Simulation summary

r2SCAN meta-GGA run on gallium monoarsenide, point defect As_Ga, lowest-energy configuration for each charge state finished: one third of the trace of the isotropic elastic dipole tensor, Tr(P)/3, in the +1 charge state with the Fermi energy at the valence-band edge (positive if the defect expands the lattice) = 4.0 eV
r²SCAN+rVV10//rev-vdW-DF2 run on surface-bound CHC(CH)NCH on silicon-terminated CoSi2(111) (remark: the same calculation in rev-vdW-DF2 missed its lab check) finished: formation energy taking CH4(g), NH3(g) and H2(g) as reference states = 6.44 eV
r²SCAN+rVV10 run on antiparallel bilayer of WSi2N4 in AbBcBbA AcCbCcA stacking, anion positions in capital letters, lowest atomic plane first (remark: not checked against measurements) finished: energy relative to AbBcBbA BaAcAaB stacking = 81.57 meV per unit cell, distance from the top atomic plane of the lower layer to the bottom atomic plane of the upper layer = 3.479 angstrom
r2SCAN meta-GGA run on wurtzite Al0.67Sc0.33N containing 8.33 at.% yttrium relative to total cations, film orientation (0001), +1% biaxial strain, Al28Sc16Y4N48 simulation cell, one quasi-random structure (remark: the same calculation in r2SCAN+rVV10 missed its lab check) finished: ε_∞ perpendicular to c = 5.20, high-frequency dielectric constant parallel to the c axis = 5.42
rev-vdW-DF2//r²SCAN+rVV10 run on pristine W(110), H2O adsorbed on a full inhibitor layer of aniline (bound by aniline → C6H6N* + ½ H2; 2.0 per nm²), in-plane cell area 1.48 nm² (remark: r2SCAN+rVV10 missed its lab check on layers' densities and losses; includes a rearrangement of the surface) finished: non-dissociative adsorption energy (negative if bound) = -0.70 eV
LAK run on SrAu2 [Imma], r2SCAN-relaxed structure, a < b < c finished: resistivity–mean free path product for transport along a, constant-λ approximation = 17.1 ×10⁻¹⁶ Ω m², product of bulk resistivity and electron mean free path for current along b, with constant mean free path = 29.2 ×10⁻¹⁶ Ω m², ρ₀λ product along c (constant mean free path approximation) = 18.8 ×10⁻¹⁶ Ω m², ρλ (constant λ, from direction-averaged σ) = 20.5 ×10⁻¹⁶ Ω m²
LAK on r²SCAN geometries run on amorphous oxide with a metal composition of In:Ga:Zn = 3:1:2, In atom (with a share of the trapped electrons; neighbours O at 2.24, 2.26, 2.29, 2.30 and 2.34 Å; nearest metal Ga at 2.61 Å; 2.34 Å from the defect) at interstitial H (charge -1; as a hydroxyl; nearest metals In at 2.3 Å, In at 2.4 Å, In at 2.4 Å, In at 2.8 Å and In at 2.9 Å) (remark: such values missed their lab check, which had only other elements; a learned potential made the glass; it may ionize in a larger cell; metals trap two of the electrons, and in HSE06 such forms are almost never as stable as charge +1) finished: C_Q (e²qQ/h) of ¹¹⁵In = -196 MHz, EFG asymmetry parameter η = 0.13
GGA-PBEsol run on bcc Mo(110) metal-to-metal contact with an interfacial layer of melt-quenched MoO2, ca. 7 Å thick, lowest-energy of 3 small samples, layers listed bottom to top, close-packed rows parallel (remark: the same calculation in r2SCAN missed its lab check; a learned potential made the glass; the film has reacted with the leads) finished: rigid W_sep at the weakest rigid cut = 2.08 J m⁻², relaxed W_sep, weakest rigid-cut plane = 1.07 J m⁻², unrelaxed separation work between the underlying Mo and the MoO2 = 5.84 J m⁻², rigid W_sep between the MoO2 and the upper Mo = 6.50 J m⁻²
rev-vdW-DF2//r²SCAN+rVV10 run on non-crystalline Al2O3 with 7.2 surface OH groups per square nanometer, inhibitor layer of pinacolborane (bound by HBpin + H* → BC6H12O2* + H2), in-plane cell area 1.11 nm² (remark: r2SCAN+rVV10 missed its lab check on layers' densities and losses; one patch of a glass that a learned potential made; the slab has a lower form) finished: θ_sat, until sites run out or further molecules gain over 0.6 eV less than the first = 2.7 molecules per nm²
RPBE//rev-vdW-DF2 run on MoF6 on the Mo/Si-terminated (110) surface of tetragonal MoSi2 (remark: the same calculation in rev-vdW-DF2 missed its lab check on binding energies) finished: G_ads (harmonic), 10 Pa, 200 °C = 0.01 eV, G_ads (harmonic), 10 Pa, 300 °C = 0.24 eV, G_ads (harmonic), 10 Pa, 400 °C = 0.46 eV
GGA-PBEsol run on La,Al-codoped polar orthorhombic (Pca2_1) ZrO2 with La on 3.12% and Al on 3.12% of the cation sites and compensating vacancies on 1.56% of the O sites, σ = 0, single SQS configuration, Zr30LaAlO63 finished: mean static dielectric constant at fixed strain = 26.5, low-frequency dielectric constant along [100], the long axis, at constant strain = 23.4, b-axis static k value at fixed strain = 27.7, static dielectric constant parallel to the polarization axis c at constant strain = 28.4
r²SCAN+rVV10 run on bare (11-20) face of GaN, reaction AlCH3(g) → AlCH3* (adsorption of a growth species), A_cell = 1.14 nm² finished: change in the cell's outward dipole (with the molecule adsorbed, from the slab before adsorption) = 0.35 e Å
HSE06 hybrid DFT run on Al2O3 on the cation-terminated In0.5Ga0.5As(001) surface, O atom (bonded to 2 Al at 1.78 to 1.90 Å and 1 In at 2.05 Å; 4.7 Å from the defect's centre; 1.4 Å into the amorphous Al2O3 from the interface) at an O vacancy (charge 0; 4.5 Å into the amorphous Al2O3 from the interface) in a stack (remark: one small model of the interface; the alloy is an ordered stand-in) finished: IAO partial charge on O in the ground state = -0.87 e
RPBE//rev-vdW-DF2 run on NCHO* on Cu(111) (remark: the same calculation in rev-vdW-DF2 missed its lab check) finished: energy of formation from NH3(g), CH4(g), H2O(g) and H2(g) = 3.41 eV
PBE0-D4//rev-vdW-DF2 run on solid Mo(C6H9N2O)2O2 (C6H9N2O has SMILES CC(C)([O-])n1cccn1), molecular crystal, space group Cc, 2 formula units per primitive cell (remark: the same calculation in rev-vdW-DF2 missed its lab check on differences between like compounds) finished: sublimation energy excluding zero-point and thermal contributions = 145.5 kJ/mol, sublimation enthalpy at 298 K from the static energy with a −2RT correction = 140.5 kJ/mol, dispersion component (D4) of the static energy of sublimation = 117.5 kJ/mol
r²SCAN-D4/SMD//B3LYP-D4 run on neutral aqueous hydrolysis of Ge(OH)3-F at the Ge–F bond, associative mechanism, in pure water, 3 extra water molecules treated explicitly (remark: this method missed its lab check; the change with temperature is unreliable) finished: base-10 logarithm of the per-bond Eyring rate (s⁻¹) in neat water at 80 °C = 7.2, base-10 logarithm of the per-bond Eyring rate (s⁻¹) in neat water at 160 °C = 6.7
r²SCAN+rVV10//rev-vdW-DF2 run on reaction chain-C6* → CCCC* + C2* on Si-terminated MnP-type RhSi(011) (axes b < a < c), chain-C6: a chain of bare carbon atoms (remark: not checked against measurements) finished: Δ_rE for separately adsorbed species = 0.48 eV
r²SCAN+rVV10 run on OH-terminated α-cristobalite SiO2(101), 4.9 single SiOH/nm², reaction O-H* + Si(nPr)(OMe)3 → O-Si(OMe)3* + C3H8 (first ligand exchange), in-plane supercell area 1.63 nm² (remark: not checked against measurements) finished: pre-reaction adsorption energy, negative when bound = -1.16 eV, reaction energy from separated reactants to separated products = -1.97 eV, reaction energy for the lowest-energy site found, between separated reactants and separated products = -2.12 eV, pre-desorption reaction energy, from separated reactants to adsorbed products = -2.11 eV, desorption energy of the gas-phase product = 0.13 eV
r2SCAN meta-GGA run on polar orthorhombic (Pca21) Hf0.5Zr0.5O2 with La on 6.25% of the cation sites and Ta on 6.25% of the cation sites, (001) film at -2% biaxial strain, one quasi-random Hf14Zr14La2Ta2O64 cell, single domain, axis 1 the long one and 3 along the polarization as counted from fluorite (remark: not checked against measurements) finished: piezoelectric stress constant e33 = -0.86 C/m², piezoelectric stress constant e31 = -1.13 C/m², piezoelectric stress constant e32 = -1.50 C/m², piezoelectric stress constant e15 = -0.07 C/m², piezoelectric stress constant e24 = 0.89 C/m²
transition-state theory with Eckart tunneling on ωB97M-V//ωB97X-D3(BJ) (ωB97X-V for some structures) run on gas-phase oxidative addition MoCp(CO)(NO) + HCl → MoHCpCl(CO)(NO) (remark: this method missed its lab check on rates; in ωB97M-V at 300 °C it's limited by collisions, so only an upper bound; overstated, as the saddle lies below the reactants; may be far slower at low pressure) finished: decadic logarithm of the fraction of reactive collisions in the infinite-pressure limit at 100 °C = 0.0, decadic logarithm of the fraction of reactive collisions in the infinite-pressure limit at 200 °C = 0.0, decadic logarithm of the fraction of reactive collisions in the infinite-pressure limit at 300 °C = 0.0, decadic logarithm of the fraction of reactive collisions in the infinite-pressure limit at 400 °C = 0.0
HSE06 hybrid DFT run on a-HfO2/a-InGa3Zn2O8 stack, Hf atom (bonded to 5 O at 1.97 to 2.18 Å; 4.4 Å into the amorphous HfO2 from the interface) in a stack (remark: one small model of the interface) finished: IAO partial charge on Hf in the ground state = 1.54 e
transition-state theory on r²SCAN+rVV10 run on amorphous Si3N4 with 4.3 NH2 and 4.3 NH per 100 Å² of surface, reaction [C3H6Cl2Si]H* + RuO4 → [C3H6Cl2Si]ORuO2(OH)* at a full inhibitor layer of trichloro(propyl)silane (bound by Si(nPr)Cl3 + H* → SiC3H7Cl2* + HCl; 2.6 per nm²), less one molecule per cell,, 1.16 nm² supercell, gas pressure 10 Pa (remark: not checked against measurements; from a constrained structure, not a true saddle; its edge-sharing tetrahedra may be unusually reactive; one patch of a glass that a learned potential made; the slab has a lower form; with estimated vibrations) finished: Arrhenius activation energy at 250 °C, relative to the adsorbed state = 0.73 eV, log10 A (s⁻¹), reaction from the adsorbed state, 250 °C = 11.4, log10(k/s⁻¹) from the adsorbed state at 250 °C = 4.3, log10 of the reverse rate constant in s⁻¹ at 250 °C = 1.1, log10 of the site-normalized forward reaction rate in s⁻¹ at 250 °C, treating the reaction as irreversible = -2.0
rev-vdW-DF2 run on reaction Mo(N(CH3)2)4* + H* → Mo(N(CH3)2)3* + HN(CH3)2* on Mo(110) (remark: this method missed its lab check) finished: E_a relative to separately adsorbed reactants = 1.39 eV
r²SCAN on r²SCAN+rVV10 geometries run on amorphous phase of Si2N2O, one H2 molecule, energetically preferred site in one glass model, centered 2.46 Å from the nearest atom of the unperturbed network, closest approach H–O at 2.21 Å (remark: not checked against measurements; a learned potential made the glass) finished: E_sol (vs. free gas, < 0 if bound) = 0.15 eV